First-principles data

Nb at the coincidence interface of Ru(0001) with Ta-terminated WC-type TaN(0001), one solute atom per 1.01 nm², matched at 16:13 surface cells, rotated by 13.9°, TaN strained by 2.2% and 2.2%
functional: r²SCAN
remark: not checked against measurements; an idealized interface, with no sites tried inside the TaN
segregation energy from a substitutional site in bulk Ru (negative if bound) (most stable site): -0.21 eV